Calculated properties

With r2SCAN+rVV10, we obtain for a chromium-for-tungsten substitution (next to 6 Te) in Mo2W2STe7 in P3m1 (site fraction 1/6) a substitution energy E_sub of 0.36 eV.
With DFT-PBEsol, we obtain for a bismuth-for-platinum substitution in orthorhombic platinum silicide (site fraction 1/16) a substitution energy E_sub of 5.14 eV.
Calculations on an yttrium-for-strontium substitution in Pd4SrSi in Pmma (site fraction 1/4) with MACE-MPA-0 (machine-learned potential) yield a substitution energy E_sub of -0.88 eV.
Calculations on a sulfur-for-tellurium substitution (next to 3 Ge and 3 Sb) in GeSb2Se2Te2 in Cm (site fraction 1/12) with DFT (LDA) (remark: doubtful: it includes the strain energy of another functional's geometry) yield a substitution energy E_sub of -0.19 eV.
Calculations on a fluorine-for-oxygen substitution (next to 1 Mg, 2 Sn and 1 Zn) in Sn2Zn3MgO8 in C2/m (site fraction 1/16) with DFT-HSE06 (remark: doubtful: it includes the strain energy of another functional's geometry) yield a substitution energy E_sub of 1.00 eV.
With r2SCAN+rVV10, we obtain for a tungsten-for-vanadium substitution in VBaS2O8 in R-3 (site fraction 1/4) a substitution energy E_sub of 6.58 eV.
Calculations on a phosphorus-for-nitrogen substitution in Sr3NBi in P6_3/mmc (site fraction 1/6) with optPBE-vdW (remark: doubtful: it includes the strain energy of another functional's geometry) yield a substitution energy E_sub of 0.74 eV.
With TM, we obtain for an antimony-for-germanium substitution in GeSi2 in P6_3/mmc (site fraction 1/12) (remark: doubtful: it includes the strain energy of another functional's geometry) a substitution energy E_sub of 0.99 eV.
With HSE06+D3(BJ), we obtain for Ti substituting for Hf in HfS3 in P21/m (1 in 8) (remark: doubtful: it includes the strain energy of another functional's geometry) a substitution energy E_sub of 1.15 eV.
With WC, we obtain for a manganese-for-silver substitution (2-fold site) in silver antimony sulfide (AgSbS2) in P-1 (site fraction 1/8) (remark: doubtful: it includes the strain energy of another functional's geometry) a substitution energy E_sub of 0.16 eV.
With r2SCAN+SOC, we obtain for a germanium-for-silicon substitution (next to 6 Ni, 1 Ru and 6 Si) in Ni3RuSi4 in R3 (site fraction 1/16) (remark: doubtful: it includes the strain energy of another functional's geometry) a substitution energy E_sub of 0.74 eV.
Calculations on a tin-for-indium substitution in In2Cu3Pd3 in Pmmm (site fraction 1/8) with BEEF-vdW yield a substitution energy E_sub of 0.12 eV.
Calculations on a silicon-for-phosphorus substitution in enargite-type copper selenophosphate (site fraction 1/4) with DFT-r2SCAN yield a substitution energy E_sub of -1.28 eV.
Calculations on a ruthenium-for-indium substitution in h-yttrium indium oxide (site fraction 1/6) with DFT-HSE06 yield a substitution energy E_sub of 2.73 eV.
Calculations on As substituting for N (site 3 of 5) in Hf3Zr3CN5 in Pmm2 (1 in 10) with DFT-PBEsol yield a substitution energy E_sub of 4.63 eV.
With optB88-vdW, we obtain for Cl substituting for S (site 3 of 4) in PtSTe in Pm (1 in 16) (remark: doubtful: it includes the strain energy of another functional's geometry) a substitution energy E_sub of -0.10 eV.
Calculations on a cesium-for-barium substitution in Ba4Sb3 in I-43d (site fraction 1/16) with DFT-PBEsol yield a substitution energy E_sub of 1.99 eV.
Calculations on P substituting for Se (site 2 of 3) in Pt5Se6Te4 in P-1 (1 in 12) with PET-OMat-S (machine-learned potential) (remark: doubtful: it includes the strain energy of another functional's geometry) yield a substitution energy E_sub of 0.42 eV.
Calculations on a magnesium-for-cobalt substitution in ZrCo2Si2 in I4/mmm (site fraction 1/10) with SOGGA yield a substitution energy E_sub of 2.51 eV.
With DFT (LDA), we obtain for Bi substituting for Hg in HgO in P3221 (1 in 12) a substitution energy E_sub of -1.30 eV.
Calculations on an iodine-for-chlorine substitution (site 2 of 2) in InClBr2 in P1 (site fraction 1/8) with rVV10 yield a substitution energy E_sub of 0.63 eV.
Calculations on an iron-for-germanium substitution in hexagonal germania (site fraction 1/9) with vdW-DF-cx (remark: doubtful: it includes the strain energy of another functional's geometry) yield a substitution energy E_sub of 2.40 eV.
Calculations on Au substituting for Pd in Mg3Pd3In in R-3m (1 in 12) with DFT-r2SCAN yield a substitution energy E_sub of 0.51 eV.
Calculations on Ge substituting for Si in CaSiN2 in I-42d (1 in 16) with DFT-HSE06 yield a substitution energy E_sub of 2.57 eV.